* gaseous Se(NEtMe)2⁻, doublet, in loosely held pieces, anion of: bis(ethylmethylamido)selenium: ωB97X-D3(BJ) d_min(Se–N) 1.911 Å